Computed values

Compound	Space group	Theory	Elastic constant (C24) [GPa]	Elastic constant (C25) [GPa]	Elastic constant (C26) [GPa]	Elastic constant (C34) [GPa]	Elastic constant (C35) [GPa]	Elastic constant (C36) [GPa]
Mn₃Ti₃Sb₂O₁₆	P1	r2SCAN+U	-4.7	0.8	7.8	-1.9	7.1	2.1